Task: estimate the DFT-PBE result for TiNbCAs [R3m].
Answer: cell volume per atom 14.1 Å3/atom

Task: estimate the DFT-PBEsol result for Ta2Mo3Co3 [Amm2] (at 3 GPa).
Answer: cell volume per atom 13.9 Å3/atom

Q: What does DFT-r2SCAN give for Ba₂NiWSe₆ [Fm3̄m] (remark: doubtful: it includes the strain energy of another functional's geometry)?
A: The formation energy is -0.94 eV atom⁻¹.

Q: What does DFT-PBEsol give for Cd6S5Te [P3m1] (-0.75% biaxial strain in the (0001) plane)?
A: The a-axis lattice constant is 4.162 angstrom, the cell parameter along the c axis is 20.79 angstrom, the density is 5.122 g cm⁻³, the average nearest-neighbour interatomic distance is 2.541 angstrom, the shortest Cd–neighbor distance in the first coordination shell is 2.495 angstrom and the largest Cd–ligand distance in the first coordination shell is 2.808 angstrom.

Task: estimate the SCAN result for Sr₂ZrNbO₆ [P4/mmm].
Answer: near-Fermi-level density of states (DOS, window half-width ≈ 0.2 eV) 0.217 states/eV per atom

Q: What does DFT (LDA) give for CuFeI₄ [Cm] (-4.5% biaxial strain in the (001) plane, other dimensions held)?
A: The magnetic moment per atom is 0.64 μB per atom.

Q: What does HSEsol give for Cu3TeS3Cl [R3m] (-0.5% biaxial strain in the (11-20) plane)?
A: The calculated direct band gap is 1.881 eV.

Q: What does EAM (force field) give for Fe₂CoNi₂ [I4mm] (remark: doubtful: it relaxed to a cell whose proportions differ from the given one's by over 8%)?
A: The lowest zone-centre optic mode frequency (negative when imaginary) is 159.6 cm-1.

Q: What does r2SCAN+rVV10 give for 1T-SnSSe?
A: The cell volume per atom is 24.7 Å3/atom.

Q: What does DFT-PBEsol give for Ge₄SSe₃ [Pmmm]?
A: The a-axis lattice constant is 3.894 angstrom, the lattice constant b is 5.513 angstrom, the cell parameter along the c axis is 7.788 angstrom, the density is 5.557 g cm⁻³ and the average nearest-neighbour interatomic distance is 2.734 angstrom.

Task: estimate the vdW-DF-cx result for zinc-blende GaP [F4̄3m].
Answer: Hill-averaged shear modulus G_H 52.17 GPa, Young's modulus E in the Hill approximation 129.4 GPa, elastic stiffness coefficient c11 131.7 GPa, elastic stiffness coefficient c12 58.76 GPa and elastic stiffness coefficient c44 66.34 GPa
When it is measured, the shear modulus is 56.5 GPa, the Young's modulus is 139 GPa (polycrystal, 298 K), the C11 is 141.2 GPa (cubic ZnS structure), the C12 is 62.03 GPa and the C44 is 70.5 GPa (single crystal, 298 K).

Task: estimate the DFT-PBEsol result for GeSi5 [C2/m] (-1.5% uniaxial strain along [001], other dimensions held).
Answer: average nearest-neighbour interatomic distance 2.347 angstrom, shortest Ge–neighbor distance in the first coordination shell 2.384 angstrom and largest Ge–ligand distance in the first coordination shell 2.436 angstrom

Task: estimate the DFT-PBEsol result for InGa₃As₄ [P4̄m2] (on the lattice of InGa3P4) (remark: doubtful).
Answer: ε(0) 14.8

Q: What does optB88-vdW give for GeSi₃C₃Sn [C2] (+1.5% biaxial strain in the (001) plane)?
A: The calculated E_gap is 0.50 eV.

Task: estimate the DFT-PBEsol result for TiCo₆Ge₄Si₂ [P6̄m2].
Answer: near-Fermi-level density of states (DOS, window half-width ≈ 0.4 eV) 0.752 states/eV per atom

Q: What does PBE+D3(BJ) give for Ga7AlAs8 [Cm] (remark: doubtful: the gap is so narrow that the bands may be inverted)?
A: The directionally averaged hole effective mass (harmonic mean) is 0.049 m_e.

Task: estimate the rigid-ion Morse (force field) result for SnGe₃O₈ [Immm] (-1.2% uniaxial strain along [010]).
Answer: energy relative to the unstrained structure 1.880 meV atom⁻¹ and uniaxial tensile stress (negative in compression) -5.058 GPa

Q: What does revPBE give for AgLiO [P4/mmm] (at 2.5 GPa)?
A: The calculated E_gap is 0.00 eV.

Task: estimate the DFT (LDA) result for NiFe [P6̄m2] (-2.4% uniaxial strain along [1-100]).
Answer: calculated E_gap 0.00 eV

Q: What does DFT (LDA) give for RuPtCo₄Si₆ [I4̄2m]?
A: The density is 7.505 g cm⁻³, the average nearest-neighbour interatomic distance is 2.298 angstrom, the a-axis lattice constant is 5.279 angstrom, the cell parameter along the c axis is 11.12 angstrom and the average of the 8 shortest interatomic distances from the Co site is 2.328 angstrom.

Task: estimate the DFT-PBEsol result for Nb₂S₅ [Pmmn] (remark: doubtful: it includes the strain energy of another functional's geometry).
Answer: energy relative to the I4/mmm phase -174.3 meV atom⁻¹

Q: What does DFT-PBE give for RuCoNiSi₆ [P3m1] (+3.6% shear strain between [1-100] and [11-20])?
A: The average nearest-neighbour interatomic distance is 2.329 angstrom, the shortest Ru–neighbor distance in the first coordination shell is 2.395 angstrom and the largest Ru–ligand distance in the first coordination shell is 2.512 angstrom.

Task: estimate the DFT-r2SCAN result for CoSi [Fm3̄m] (remark: doubtful: it includes the strain energy of another functional's geometry).
Answer: energy relative to the P213 phase 771.1 meV atom⁻¹

Q: What does PBE+D3 give for Sn2GeSi [P-4m2]?
A: The cell volume per atom is 28.7 Å3/atom.